Calculated properties

WTiO4 (P2_1/c, no. 14) by PET-OMat-S (machine-learned potential) (remark: without LO-TO splitting) -> highest phonon wavenumber at q = 0 (without LO–TO splitting) 766 cm⁻¹